Computed values

We ran PBEsol on Li2InGaSe4 (space group I-4) (+1% uniaxial strain along [001]) (remark: without LO-TO splitting) and found that its highest zone-center phonon is 359 cm⁻¹.
When Ti4MoCu3 (space group P4/mmm) is calculated with EAM (force field), the volume is 15.2 Å³ per atom.
When TiNbCu3Al3 (space group P4mm) is calculated with PET-OMAD-S (machine-learned potential), the lowest optical phonon at the zone centre (negative if imaginary) is 108.1 cm⁻¹.
When WHfS4 (space group P-6m2) is calculated with HSE06+D3(BJ), the volume is 18.7 Å³ per atom.
We ran PBEsol+DMFT on Au2CrInO4 (space group C2/m) (remark: not the ground state) and found that its calculated band gap is 0.76 eV.
When ZrNbAl4 (space group F-43m) (+0.5% biaxial strain in the (001) plane) is calculated with HSE06, the lowest optical phonon at the zone centre (negative if imaginary) is 137.8 cm⁻¹.
We ran PBEsol on MgZnCd2Te4 (space group Cm) (-1.5% biaxial strain in the (010) plane) and found that its energy relative to the unstrained cell is 3.155 meV/atom and its mean in-plane stress, positive in tension is -1.041 GPa.
When In3AlPAs3 (space group R3m) is calculated with LDA, the volume is 25.6 Å³ per atom.